formula & space group & functional & result \\
\hline
CdSb$_2$O$_6$ & P$\bar{3}$1m & r2SCAN & largest principal effective mass of holes 13.57 m_0; splitting between the top two valence bands at the VBM 0.32 eV; smallest vertical gap to the next band up among states near the conduction band edge 4.05 eV; closest approach in energy of the top valence band to the next lower band around the VBM 0.05 eV; energy of the lowest opposite-spin conduction state above the conduction band minimum 0.00 eV; energy separation between the VBM and the opposite-spin valence band edge 0.00 eV \\
ThSe2 & Pnma & r²SCAN+rVV10 & largest principal effective mass of holes 0.94 m_0; splitting between the top two valence bands at the VBM 0.13 eV; smallest vertical gap to the next band up among states near the conduction band edge 0.64 eV; closest approach in energy of the top valence band to the next lower band around the VBM 0.04 eV; average effective mass of the heavier carrier 0.74 m_0 \\
BaO & Cmcm & r2SCAN & largest principal effective mass of holes 2.60 m_0; splitting between the top two valence bands at the VBM 0.26 eV; smallest vertical gap to the next band up among states near the conduction band edge 0.59 eV; closest approach in energy of the top valence band to the next lower band around the VBM 0.14 eV; energy of the lowest opposite-spin conduction state above the conduction band minimum 0.00 eV; energy separation between the VBM and the opposite-spin valence band edge 0.00 eV \\
Bi$_{12}$PoO$_{20}$ & I23 & r2SCAN & largest principal effective mass of holes 22.6 m_0; splitting between the top two valence bands at the VBM 0.65 eV; smallest vertical gap to the next band up among states near the conduction band edge 0.00 eV; closest approach in energy of the top valence band to the next lower band around the VBM 0.22 eV; energy of the lowest opposite-spin conduction state above the conduction band minimum 0.00 eV; energy separation between the VBM and the opposite-spin valence band edge 0.00 eV \\